* SnVSe₄ (space group C2/m, No. 12), nanosheet, 1 layer: EV93 total magnetic moment per atom 0.18 μB per atom
* GeBi₂Te₄ (space group R-3m, No. 166), point defect Cd_Bi, 1 in 8: r2SCAN+rVV10 substitution energy E_sub 0.19 eV
* Pt₄Rh₃Cr₂ (space group C2/m, No. 12), (100)-oriented surface, 8.1 Å film: vdW-DF-cx (remark: not the ground state; doubtful) total magnetic moment per atom 0.40 μB per atom
* NaOsOCl4 (space group C2/m): optB88-vdW (remark: doubtful) spin polarization near the Fermi level -3.74 %, largest local magnetic moment (spin contribution) 0.065 μ_B
* Nb₆TaC₂N₅ (space group P-6m2, No. 187), point defect O_N (site 1 of 3), 20% O: mBEEF DOS near EF (about ±0.4 eV) 0.248 states/eV per atom
* Ga₂In₂Mg₇ (space group C2/m, No. 12), (100)-oriented surface, 3.4 Å film: PBEsol vacuum work function 3.52 eV
* CoCeGe₃ (space group I4mm, No. 107), (100)-oriented surface, 8.5 Å film: PBEsol vacuum work function 4.02 eV
* Ti2Sn (space group I4/mmm): HSE06 (remark: doubtful: it includes the strain energy of another functional's geometry) formation enthalpy -0.34 eV/atom